Relaxed structures from a DFT study of Te on O's site in Al2O3 (R-3c)

They can include metastable forms and reference structures, such as a clean host or a free molecule. Learned potentials proposed many of the starting structures, and made any amorphous part.

A periodic cell (Al76O113Te, charge -2), relaxed in HSE06:
190
Lattice="4.7596 10.9917 -4.3321 7.1393 -9.6178 -4.3321 -11.8989 -1.374 -4.3321" pbc="T T T"
O -1.454 0.37 -11.727
Al 0.131 0.043 -10.971
Al 0.025 -2.753 -10.596
Al 2.432 1.427 -10.582
Al -2.345 1.43 -10.466
O -0.93 -4.126 -9.753
O 1.679 -2.88 -9.755
O 3.987 -1.295 -9.766
O 6.116 -0.077 -9.79
O -3.1 -5.463 -9.739
O -3.272 -3.083 -9.668
O 1.563 0.078 -9.725
O 4.05 1.271 -9.747
O -3.08 2.932 -9.691
O 1.67 2.887 -9.731
O -0.901 4.172 -9.701
O -3.111 5.414 -9.738
O -0.423 -1.246 -9.632
O -3.431 0.236 -9.609
O -0.68 1.318 -9.631
Te 8.81 1.164 -9.453
Al -2.365 -1.381 -9.197
Al -4.752 -5.476 -8.9
Al -0.001 -5.483 -8.912
Al 2.367 -1.369 -8.903
Al 7.213 -1.4 -8.946
Al -4.766 2.751 -8.892
Al 0.022 2.787 -8.864
Al 4.75 2.761 -8.889
Al -2.39 6.884 -8.902
Al -4.618 -8.192 -8.402
Al -2.393 -4.125 -8.413
Al 2.385 -4.125 -8.439
Al -4.774 0.009 -8.367
Al 0.012 0.023 -8.358
Al 4.776 -0.024 -8.419
Al -2.379 4.13 -8.39
Al 2.383 4.121 -8.425
Al -4.786 8.224 -8.445
O 0.91 6.788 -7.681
O -3.757 -9.574 -7.55
O -1.618 -8.334 -7.57
O -3.991 -6.728 -7.564
O 0.734 -6.749 -7.594
O -6.215 -5.466 -7.57
O -1.445 -5.494 -7.59
O 3.301 -5.496 -7.585
O -4.041 -4.258 -7.553
O 5.479 -4.251 -7.582
O 0.738 -4.233 -7.604
O 7.853 -2.68 -7.605
O -6.426 -2.637 -7.589
O -1.638 -2.64 -7.633
O 3.096 -2.649 -7.585
O 10.477 -1.475 -7.621
O -3.855 -1.378 -7.595
O 5.61 -1.43 -7.581
O -6.43 -0.102 -7.561
O -1.646 -0.09 -7.585
O 3.131 -0.112 -7.573
O 5.486 1.505 -7.582
O 3.299 2.749 -7.576
O -6.229 2.767 -7.568
O -4.033 4.02 -7.567
O 0.736 4.005 -7.571
O 5.474 4.025 -7.581
O -6.394 5.601 -7.588
O -1.664 5.603 -7.568
O 3.122 5.567 -7.59
O -3.841 6.866 -7.586
O -6.413 8.148 -7.589
O -1.664 8.103 -7.6
O -4.037 9.716 -7.605
O -6.293 -8.173 -7.509
O 0.967 -1.356 -7.541
O -4.06 1.521 -7.529
O 0.753 1.501 -7.538
O -1.455 2.769 -7.545
O 7.653 -0.204 -7.443
O 8.053 2.914 -7.414
Al 9.532 0.065 -7.301
Al -4.764 -2.739 -6.763
Al -0.003 -2.749 -6.776
Al 2.384 -6.858 -6.733
Al -7.135 -6.786 -6.687
Al -2.352 -6.848 -6.728
Al 4.723 -2.761 -6.746
Al 9.479 -2.792 -6.718
Al -7.137 1.381 -6.744
Al -2.377 1.373 -6.734
Al 2.393 1.364 -6.728
Al 7.096 1.443 -6.657
Al -4.762 5.495 -6.746
Al -0.011 5.491 -6.748
Al 4.769 5.5 -6.736
Al -2.444 9.539 -6.745
Al 2.101 -9.612 -6.382
Al -2.378 -1.381 -6.375
Al 0.018 -5.499 -6.272
Al 4.774 -5.454 -6.272
Al -7.154 -1.373 -6.265
Al 2.38 -1.374 -6.254
Al -9.499 2.733 -6.263
Al -2.386 6.846 -6.25
Al 2.376 6.756 -6.296
Al 7.135 6.879 -6.254
Al -4.747 -5.478 -6.248
Al 7.046 -1.4 -6.219
Al -4.76 2.748 -6.244
Al 0.006 2.74 -6.235
Al 4.727 2.763 -6.247
O 1.571 8.147 -5.622
O 1.577 -8.067 -5.453
O -0.713 -4.029 -5.463
O -3.298 -2.763 -5.475
O -5.512 -1.497 -5.459
O -0.723 -1.503 -5.47
O -3.099 0.107 -5.451
O 6.531 -8.049 -5.382
O -0.919 -6.86 -5.415
O 3.842 -6.739 -5.37
O -3.088 -5.613 -5.432
O 1.65 -5.59 -5.413
O 6.429 -5.583 -5.414
O -5.507 -4.005 -5.426
O 4.019 -3.996 -5.422
O 1.47 -2.77 -5.436
O 6.166 -2.776 -5.409
O -8.067 -2.744 -5.423
O -10.24 -1.483 -5.434
O 4.011 -1.481 -5.404
O -7.876 0.118 -5.426
O 1.659 0.122 -5.424
O 6.368 0.133 -5.36
O -10.38 1.387 -5.399
O -5.688 1.362 -5.416
O -0.917 1.377 -5.416
O 3.824 1.378 -5.411
O -7.85 2.639 -5.421
O -3.11 2.629 -5.398
O 1.655 2.631 -5.399
O 6.316 2.677 -5.373
O -5.488 4.228 -5.413
O -0.738 4.213 -5.403
O 4.016 4.232 -5.409
O 1.442 5.428 -5.436
O -3.297 5.474 -5.413
O 6.224 5.494 -5.416
O -0.745 6.722 -5.423
O 4.035 6.713 -5.441
O 6.433 8.343 -5.415
Al -2.372 -4.128 -4.632
Al 2.388 -4.119 -4.57
Al -9.498 -0.023 -4.574
Al -4.736 -0.044 -4.636
Al -0.001 -0.02 -4.604
Al 4.74 0.008 -4.561
Al -2.384 4.1 -4.569
Al 2.377 4.108 -4.564
Al 4.704 8.258 -4.625
Al 4.963 -7.84 -4.439
Al 2.372 -6.843 -4.061
Al -4.763 -2.787 -4.126
Al 0.038 -2.758 -4.146
Al 4.751 -2.74 -4.094
Al -2.387 1.341 -4.084
Al -7.141 1.39 -4.118
Al 2.368 1.371 -4.089
Al -0.008 5.478 -4.106
Al 4.754 5.507 -4.092
O -1.614 -2.964 -3.374
O -4.064 -1.3 -3.373
O 0.796 -1.261 -3.358
O 0.93 -4.123 -3.258
O 3.112 -2.855 -3.253
O -6.308 -0.041 -3.303
O -1.419 -0.034 -3.331
O 3.3 0.006 -3.25
O -4.083 1.265 -3.285
O 0.92 4.105 -3.252
O 3.115 -5.349 -3.229
O 0.734 1.268 -3.244
O -1.66 2.838 -3.225
O 3.111 2.852 -3.248
O 3.101 5.364 -3.249
Al -2.295 -1.577 -2.525
Al 2.37 -1.377 -2.421
Al 0.013 2.751 -2.398
Al -0.004 -0.011 -1.954
O -0.726 -1.508 -1.344

A periodic cell (Al76O113Te), relaxed in HSE06:
190
Lattice="4.7596 10.9917 -4.3321 7.1393 -9.6178 -4.3321 -11.8989 -1.374 -4.3321" pbc="T T T"
Al -0.002 -0.001 -11.066
Al 0.055 -2.727 -10.648
Al -2.374 1.379 -10.603
Al 2.377 1.38 -10.584
O -3.057 -5.448 -9.92
O -2.975 -2.791 -9.869
O -0.756 -4.177 -9.843
O 1.672 -2.852 -9.751
O -0.693 -1.254 -9.768
O -3.298 0.027 -9.764
O -3.126 2.853 -9.758
O 4.029 -1.253 -9.724
O 1.469 0.005 -9.74
O 6.21 0.009 -9.726
O -0.726 1.257 -9.75
O 4.026 1.267 -9.738
O 1.642 2.845 -9.74
O -0.97 4.055 -9.691
O -3.138 5.375 -9.715
Al 0.12 -5.598 -8.929
Al 2.392 -1.364 -8.895
Al 7.136 -1.373 -8.902
Al -2.348 -1.313 -8.935
Al 0.007 2.715 -8.879
Al -4.761 2.772 -8.915
Al 4.749 2.755 -8.912
Al -2.441 6.874 -8.852
Al -1.858 -4.027 -8.512
Al -4.759 0.079 -8.462
Al -4.777 -8.3 -8.424
Al 2.404 -4.104 -8.425
Al 0.028 -0.001 -8.421
Al 4.769 0.004 -8.41
Al 9.526 -0.011 -8.424
Al -2.389 4.114 -8.4
Al 2.379 4.121 -8.417
Al -4.773 8.262 -8.421
O -3.842 -9.644 -7.585
O -6.431 -8.374 -7.585
O -1.663 -8.353 -7.58
O -4.036 -6.864 -7.633
O 0.774 -6.786 -7.598
O -1.337 -5.547 -7.63
O 3.299 -5.498 -7.585
O 0.751 -4.224 -7.59
O 5.485 -4.249 -7.595
Te -3.932 -4.059 -7.584
O 3.122 -2.629 -7.575
O 7.868 -2.637 -7.605
O -1.483 -2.506 -7.624
O 0.971 -1.351 -7.572
O 5.689 -1.366 -7.581
O 10.475 -1.395 -7.619
O -6.406 -0.096 -7.578
O -1.618 -0.069 -7.581
O 3.129 -0.101 -7.566
O 7.869 -0.11 -7.593
O -4.022 1.528 -7.592
O 0.738 1.483 -7.576
O 5.491 1.489 -7.572
O 10.246 1.476 -7.58
O -1.456 2.742 -7.567
O 3.304 2.747 -7.584
O 8.054 2.745 -7.592
O -6.206 2.758 -7.594
O -4.029 4.018 -7.583
O 0.723 3.998 -7.565
O 5.481 4.009 -7.592
O -6.372 5.614 -7.616
O 3.111 5.613 -7.582
O -3.85 6.887 -7.567
O 0.922 6.868 -7.559
O -6.407 8.14 -7.59
O -4.036 9.74 -7.574
O -6.316 -5.545 -7.53
O -6.518 -2.558 -7.529
O -3.801 -1.167 -7.538
O -1.675 5.593 -7.539
O -1.677 8.153 -7.518
Al -2.422 -6.864 -6.759
Al 9.523 -2.78 -6.803
Al 7.146 1.368 -6.757
Al 4.754 5.495 -6.756
Al -7.198 -6.899 -6.744
Al 2.388 -6.876 -6.733
Al 0.08 -2.712 -6.707
Al 4.768 -2.749 -6.745
Al -7.115 1.39 -6.745
Al -2.374 1.388 -6.736
Al 2.388 1.377 -6.738
Al -4.743 5.498 -6.742
Al -0.008 5.488 -6.729
Al -2.393 9.635 -6.714
Al -4.936 -2.248 -6.649
Al 0.004 -5.5 -6.262
Al 4.723 -5.504 -6.283
Al 7.174 -1.383 -6.258
Al -9.491 2.698 -6.313
Al -4.734 2.744 -6.275
Al 4.762 2.747 -6.269
Al 2.381 6.867 -6.261
Al 7.133 6.875 -6.259
Al 2.371 -9.62 -6.229
Al 2.413 -1.356 -6.246
Al -7.292 -1.333 -6.233
Al -2.335 -1.323 -6.229
Al 0.003 2.747 -6.249
Al -2.375 6.885 -6.23
Al -4.912 -5.541 -6.037
O 6.369 -5.682 -5.472
O 6.178 -2.793 -5.499
O -10.453 1.349 -5.453
O 4.027 -9.734 -5.41
O 6.397 -8.155 -5.415
O 1.647 -8.13 -5.407
O -0.925 -6.869 -5.429
O 3.825 -6.874 -5.418
O 1.644 -5.607 -5.424
O -0.749 -3.995 -5.44
O 4.016 -4.023 -5.419
O -8.108 -2.739 -5.39
O 1.47 -2.739 -5.41
O -10.266 -1.484 -5.41
O -0.701 -1.47 -5.401
O 4.04 -1.483 -5.395
O -7.905 0.14 -5.402
O -3.107 0.144 -5.393
O 1.661 0.117 -5.411
O 6.436 0.101 -5.393
O -5.673 1.384 -5.418
O -0.913 1.374 -5.409
O 3.846 1.375 -5.412
O -7.84 2.615 -5.442
O -3.1 2.643 -5.421
O 1.662 2.632 -5.423
O 6.413 2.647 -5.423
O -5.434 4.225 -5.427
O -0.727 4.23 -5.415
O 4.04 4.227 -5.439
O -3.296 5.506 -5.406
O 1.457 5.493 -5.424
O 6.213 5.498 -5.43
O -0.727 6.756 -5.407
O 4.038 6.754 -5.435
O 1.649 8.354 -5.416
O 6.398 8.358 -5.428
O 3.831 9.614 -5.421
O -3.129 -5.664 -5.333
O -3.308 -2.6 -5.295
O -5.618 -1.371 -5.319
O -5.572 -3.995 -5.246
Al 7.172 -4.273 -4.799
Al 4.744 -8.254 -4.576
Al -2.406 -4.1 -4.573
Al 2.378 -4.125 -4.571
Al -9.549 0.009 -4.563
Al 0.012 0.009 -4.563
Al 4.757 0.008 -4.566
Al -2.374 4.12 -4.581
Al 2.392 4.128 -4.602
Al 4.757 8.236 -4.601
Al -4.759 0.054 -4.514
Al 2.365 -6.877 -4.097
Al 4.773 -2.776 -4.068
Al -0.013 -2.747 -4.08
Al -7.157 1.357 -4.081
Al -2.372 1.373 -4.093
Al 2.37 1.385 -4.1
Al 0.001 5.484 -4.102
Al 4.777 5.502 -4.118
Al -4.79 -2.761 -4.027
O 0.912 -4.12 -3.263
O 0.719 1.254 -3.26
O -1.662 2.849 -3.264
O 3.127 2.855 -3.266
O 0.92 4.089 -3.294
O 3.137 5.372 -3.313
O 3.07 -5.396 -3.249
O -1.651 -2.859 -3.239
O 3.097 -2.86 -3.245
O 0.718 -1.264 -3.246
O -4.065 -1.245 -3.212
O -6.231 0.028 -3.213
O -1.463 -0.005 -3.247
O 3.249 0.028 -3.23
O -4.021 1.268 -3.236
Al -2.394 -1.374 -2.407
Al 2.35 -1.386 -2.408
Al -0.008 2.727 -2.434
Al -0.013 -0.009 -1.923

A periodic cell (Al76O113Te, charge +2), relaxed in HSE06:
190
Lattice="4.7596 10.9917 -4.3321 7.1393 -9.6178 -4.3321 -11.8989 -1.374 -4.3321" pbc="T T T"
Al -0.007 -0.007 -11.063
Al 0.011 -2.745 -10.627
Al -2.372 1.384 -10.601
Al 2.38 1.372 -10.586
O -3.193 -5.536 -10.011
O -0.844 -4.183 -9.755
O -3.302 0.03 -9.751
O -3.118 2.862 -9.761
O 1.645 2.895 -9.755
O -3.1 5.385 -9.758
O 1.647 -2.854 -9.741
O -3.242 -2.809 -9.658
O -0.729 -1.264 -9.74
O 4.031 -1.262 -9.744
O 1.461 0.006 -9.738
O 6.214 -0.006 -9.736
O -0.721 1.265 -9.75
O 4.028 1.262 -9.743
O -0.958 4.073 -9.732
Al 0.113 -5.734 -9.018
Al 2.395 -1.359 -8.899
Al 7.142 -1.391 -8.929
Al -2.348 -1.23 -8.863
Al 0.002 2.739 -8.891
Al 4.765 2.734 -8.898
Al -4.758 2.767 -8.921
Al -2.387 6.879 -8.903
Al -4.775 -8.318 -8.435
Al 2.381 -4.095 -8.449
Al 0.035 0.034 -8.414
Al 4.772 0.005 -8.425
Al 9.518 -0.026 -8.397
Al -4.765 0.059 -8.434
Al -2.388 4.126 -8.423
Al 2.409 4.083 -8.402
Al -4.769 8.243 -8.414
Al -1.212 -3.984 -8.041
Te -3.598 -3.914 -8.003
O -3.839 -9.638 -7.572
O -6.422 -8.368 -7.59
O -1.66 -8.373 -7.581
O -4.059 -6.798 -7.627
O 0.798 -6.798 -7.616
O -1.278 -5.67 -7.585
O -6.205 -5.512 -7.578
O 3.273 -5.479 -7.59
O 5.487 -4.25 -7.595
O 0.626 -4.137 -7.593
O 3.104 -2.636 -7.572
O 7.857 -2.629 -7.599
O 5.665 -1.385 -7.593
O -6.404 -0.107 -7.574
O 3.147 -0.096 -7.567
O 7.861 -0.118 -7.568
O -1.619 -0.007 -7.568
O -4.021 1.524 -7.589
O 0.75 1.514 -7.586
O 5.501 1.488 -7.582
O 10.242 1.472 -7.568
O 3.318 2.735 -7.58
O 8.06 2.748 -7.588
O -6.211 2.752 -7.589
O -1.442 2.775 -7.577
O -4.031 4.025 -7.597
O 0.744 4.04 -7.622
O 5.489 4.012 -7.595
O -6.409 5.603 -7.594
O -1.648 5.618 -7.603
O 3.096 5.614 -7.635
O -3.837 6.875 -7.584
O 0.925 6.869 -7.599
O -6.425 8.12 -7.576
O -1.655 8.134 -7.571
O -4.035 9.723 -7.571
O -6.423 -2.595 -7.549
O -1.403 -2.349 -7.517
O 10.407 -1.416 -7.519
O 0.999 -1.296 -7.548
O -3.798 -1.209 -7.514
Al -7.183 -6.898 -6.756
Al -2.409 -6.892 -6.77
Al -7.124 1.367 -6.757
Al -4.75 5.504 -6.763
Al 4.755 5.49 -6.758
Al 2.402 -6.89 -6.745
Al 9.496 -2.866 -6.733
Al 4.752 -2.776 -6.749
Al -2.371 1.434 -6.731
Al 2.394 1.382 -6.733
Al 7.145 1.383 -6.743
Al -0.003 5.496 -6.75
Al -2.39 9.615 -6.727
Al -4.859 -2.456 -6.568
Al 0.157 -2.546 -6.563
Al 4.712 -5.517 -6.295
Al 7.063 -1.351 -6.331
Al -9.533 2.648 -6.34
Al -4.735 2.737 -6.289
Al 4.77 2.743 -6.26
Al 0.01 2.755 -6.253
Al -2.38 6.873 -6.258
Al 2.378 6.87 -6.262
Al 7.141 6.873 -6.252
Al 2.375 -9.624 -6.23
Al -4.907 -5.583 -6.196
Al 0.026 -5.557 -6.207
Al -7.219 -1.351 -6.244
Al -2.328 -1.271 -6.191
Al 2.465 -1.318 -6.241
O -3.163 -5.475 -5.623
O 6.342 -5.72 -5.474
O -0.748 -3.982 -5.477
O 6.204 -2.78 -5.451
O -7.881 2.556 -5.463
O 4.035 4.232 -5.451
O 4.022 -9.746 -5.396
O 6.397 -8.175 -5.408
O 1.643 -8.127 -5.415
O -0.945 -6.876 -5.391
O 3.82 -6.882 -5.425
O 1.655 -5.592 -5.43
O -5.48 -3.976 -5.434
O 4.037 -4.021 -5.416
O -8.072 -2.749 -5.407
O 1.51 -2.702 -5.372
O -3.297 -2.635 -5.362
O -10.251 -1.502 -5.395
O 4.069 -1.484 -5.396
O -7.888 0.104 -5.4
O 1.673 0.124 -5.399
O 6.412 0.122 -5.407
O -3.1 0.158 -5.38
O -10.467 1.329 -5.436
O -5.68 1.38 -5.419
O -0.907 1.392 -5.399
O 3.852 1.374 -5.411
O 1.667 2.633 -5.446
O 6.414 2.647 -5.417
O -3.107 2.653 -5.428
O -5.453 4.226 -5.432
O -0.732 4.242 -5.444
O -3.306 5.505 -5.423
O 1.459 5.496 -5.44
O 6.215 5.499 -5.429
O -0.728 6.753 -5.431
O 4.029 6.752 -5.435
O 1.651 8.347 -5.414
O 6.41 8.345 -5.411
O 3.828 9.593 -5.389
O -5.561 -1.407 -5.333
O -0.691 -1.434 -5.327
Al 7.116 -4.324 -4.786
Al 4.744 -8.264 -4.576
Al -2.397 -4.088 -4.589
Al 2.399 -4.118 -4.561
Al -9.537 -0.016 -4.567
Al 4.773 0.016 -4.559
Al -2.378 4.127 -4.597
Al 2.383 4.117 -4.616
Al 4.761 8.222 -4.581
Al -4.751 0.048 -4.528
Al 0.028 0.045 -4.527
Al 2.376 -6.88 -4.098
Al 4.781 -2.745 -4.079
Al -7.151 1.305 -4.081
Al -2.371 1.37 -4.084
Al 2.39 1.37 -4.1
Al 0.005 5.477 -4.108
Al 4.765 5.486 -4.119
Al -4.759 -2.733 -4.013
Al -0.001 -2.725 -4.004
O 3.094 -5.387 -3.261
O 0.917 -4.122 -3.262
O 3.124 2.833 -3.275
O -1.679 2.853 -3.271
O 0.902 4.042 -3.342
O 3.131 5.347 -3.3
O -1.656 -2.859 -3.239
O 3.123 -2.865 -3.24
O 0.738 -1.261 -3.206
O -4.036 -1.249 -3.218
O -6.217 0 -3.219
O -1.452 0.002 -3.223
O 3.293 0.003 -3.237
O 0.738 1.247 -3.248
O -4.018 1.256 -3.237
Al -2.384 -1.365 -2.382
Al 2.383 -1.384 -2.393
Al -0.026 2.709 -2.446
Al -0.002 -0.027 -1.895

A periodic cell (Al76O113Te, charge +3, net moment 1 μB), relaxed in HSE06:
190
Lattice="4.7596 10.9917 -4.3321 7.1393 -9.6178 -4.3321 -11.8989 -1.374 -4.3321" pbc="T T T"
O -1.609 0.136 -11.847
Al 0.069 0.032 -11.083
Al -2.345 1.443 -10.572
Al 2.395 1.379 -10.584
Al 0.016 -2.834 -10.506
O -3.2 -0.092 -9.853
O -3.086 -2.73 -9.834
O -0.854 -1.301 -9.831
O 1.43 -0.024 -9.751
O 1.653 2.856 -9.753
O -0.926 4.139 -9.764
O -3.12 5.394 -9.752
O -3.11 -5.36 -9.729
O -0.931 -4.159 -9.674
O 1.646 -2.866 -9.728
O 4.026 -1.26 -9.746
O 6.232 0.001 -9.747
O -0.711 1.263 -9.725
O 4.033 1.255 -9.746
O -3.103 2.872 -9.74
Al -4.777 -5.471 -8.902
Al 0.025 -5.534 -8.889
Al 2.385 -1.383 -8.904
Al 7.144 -1.362 -8.879
Al 4.774 2.742 -8.911
Al -4.746 2.751 -8.907
Al 0.004 2.778 -8.917
Al -2.404 6.871 -8.906
Al -2.391 -1.376 -8.761
Al -4.744 -8.208 -8.432
Al -2.346 -4.183 -8.387
Al 2.386 -4.136 -8.419
Al -4.829 -0.003 -8.406
Al 4.748 0 -8.431
Al 0.022 0.052 -8.41
Al -2.38 4.143 -8.436
Al 2.39 4.092 -8.422
Al -4.773 8.242 -8.419
O -3.831 -9.596 -7.588
O -1.65 -8.362 -7.576
O -6.393 -8.335 -7.574
O 0.739 -6.777 -7.576
O -4.028 -6.731 -7.589
O -6.215 -5.469 -7.582
O -1.443 -5.529 -7.564
O 3.304 -5.499 -7.584
O 0.746 -4.26 -7.59
O -4.01 -4.184 -7.583
O 5.474 -4.205 -7.587
O -6.444 -2.632 -7.584
O -1.659 -2.639 -7.568
O 3.08 -2.63 -7.577
O -3.85 -1.368 -7.577
O 0.857 -1.376 -7.58
O 5.666 -1.359 -7.572
O -6.44 -0.117 -7.57
O -1.652 -0.113 -7.58
O 3.084 -0.117 -7.592
O -4.001 1.439 -7.595
O 0.744 1.507 -7.593
O 5.474 1.484 -7.583
O -6.198 2.713 -7.582
O 3.311 2.738 -7.583
O -1.45 2.778 -7.622
O -4.025 3.99 -7.583
O 0.729 4.021 -7.598
O 5.498 3.999 -7.571
O -1.663 5.623 -7.592
O 3.116 5.568 -7.586
O 0.92 6.836 -7.625
O -3.858 6.864 -7.581
O -6.438 8.104 -7.578
O -1.674 8.132 -7.585
O -4.049 9.725 -7.573
O 7.842 -2.637 -7.535
O 7.841 -0.099 -7.52
O 8.076 2.779 -7.54
O -6.405 5.539 -7.532
O 10.461 -1.469 -7.434
Al 9.523 -0.014 -6.903
Al 0.022 -2.813 -6.766
Al -2.345 1.433 -6.78
Al 2.384 1.383 -6.751
Al 7.089 1.418 -6.755
Al -2.38 -6.884 -6.734
Al 2.389 -6.881 -6.729
Al -7.139 -6.836 -6.745
Al 9.487 -2.844 -6.73
Al -4.82 -2.743 -6.743
Al 4.736 -2.739 -6.744
Al -7.147 1.365 -6.725
Al -4.73 5.471 -6.729
Al -0.018 5.503 -6.747
Al 4.764 5.479 -6.737
Al -2.385 9.618 -6.735
Al 2.403 -9.637 -6.273
Al -4.758 -5.494 -6.263
Al 0.015 -5.536 -6.257
Al 4.745 -5.47 -6.262
Al -7.177 -1.377 -6.255
Al -2.401 -1.37 -6.345
Al 2.374 -1.363 -6.265
Al -9.504 2.733 -6.252
Al -4.771 2.741 -6.263
Al 4.749 2.748 -6.261
Al 0.024 2.798 -6.287
Al 2.348 6.804 -6.299
Al -2.38 6.879 -6.255
Al 7.127 6.87 -6.256
Al 7.062 -1.37 -6.248
Te 2.998 9.628 -5.579
O -0.703 -4.024 -5.473
O -0.925 1.435 -5.518
O 1.673 -8.144 -5.411
O 6.405 -8.066 -5.432
O -0.917 -6.886 -5.409
O 3.843 -6.85 -5.408
O -3.104 -5.62 -5.441
O 1.655 -5.613 -5.411
O 6.406 -5.567 -5.422
O -5.481 -3.998 -5.425
O 4.017 -3.993 -5.417
O -8.097 -2.753 -5.415
O 1.428 -2.726 -5.416
O 6.2 -2.729 -5.397
O -10.263 -1.459 -5.422
O -5.51 -1.502 -5.439
O 4.012 -1.48 -5.419
O -7.874 0.109 -5.406
O 1.641 0.12 -5.434
O 6.4 0.13 -5.385
O -10.443 1.392 -5.414
O -5.681 1.365 -5.425
O 3.836 1.372 -5.418
O -7.862 2.624 -5.408
O -3.114 2.637 -5.438
O 1.662 2.646 -5.43
O 6.437 2.621 -5.409
O -5.478 4.22 -5.413
O 4.035 4.223 -5.407
O -0.738 4.251 -5.431
O -3.31 5.504 -5.419
O 1.445 5.471 -5.425
O 6.213 5.491 -5.407
O 4.017 6.748 -5.406
O -0.74 6.764 -5.411
O 1.558 8.173 -5.414
O 6.354 8.355 -5.4
O 3.989 -9.634 -5.311
O -3.24 -2.68 -5.339
O -0.86 -1.442 -5.3
O -3.094 0.017 -5.337
Al 0.008 0.116 -4.658
Al -2.346 -4.198 -4.614
Al 2.388 -4.137 -4.572
Al -9.514 0.014 -4.561
Al -4.823 -0.007 -4.582
Al 4.733 -0.006 -4.569
Al 2.368 4.124 -4.577
Al -2.373 4.166 -4.58
Al 4.761 -8.18 -4.524
Al 4.808 8.1 -4.414
Al 2.381 -6.863 -4.085
Al -4.807 -2.794 -4.083
Al 0.07 -2.785 -4.106
Al 4.733 -2.74 -4.092
Al -7.146 1.367 -4.079
Al 2.414 1.405 -4.109
Al -2.414 1.507 -4.125
Al 4.763 5.426 -4.088
Al -0.01 5.524 -4.103
Al -2.318 -1.343 -3.787
O -1.61 -2.979 -3.394
O -1.407 0.197 -3.442
O -4.055 -1.271 -3.313
O -6.218 -0.009 -3.252
O 3.273 0.004 -3.251
O -4.028 1.26 -3.26
O 0.757 1.366 -3.299
O -1.648 2.921 -3.269
O 3.113 -5.375 -3.248
O 0.929 -4.139 -3.249
O 3.077 -2.851 -3.249
O 0.678 -1.227 -3.224
O 3.114 2.867 -3.245
O 0.93 4.164 -3.249
O 3.12 5.359 -3.239
Al 2.355 -1.371 -2.403
Al -0.011 2.852 -2.418
Al 0.116 0.223 -2.05
